Computed values

HfSiC2 (space group P63mc) was studied in PBEsol (remark: doubtful), where its average electronic part of the relative permittivity equals 12.19 and its mean long-wavelength refractive index equals 3.491.